crystal  symmetry  case  functional  result
Al2Se2S  C2/m  at 300 K  r2SCAN+rVV10  median heat-carrier MFP 52 nm; median group speed of heat-conducting phonon modes 2.7 km s⁻¹; median τ of heat-carrying phonons 17 ps
YGaTe3  Ama2  holes  HSE06 with spin–orbit coupling  Seebeck coefficient at 600 K and a carrier concentration of 1e+18 cm⁻³ 491 uV/K; Seebeck coefficient at 600 K and a carrier concentration of 1e+19 cm⁻³ 297 uV/K; Seebeck coefficient at 600 K and a carrier concentration of 1e+20 cm⁻³ 122 uV/K; Seebeck coefficient at 600 K and a carrier concentration of 1e+21 cm⁻³ 46 uV/K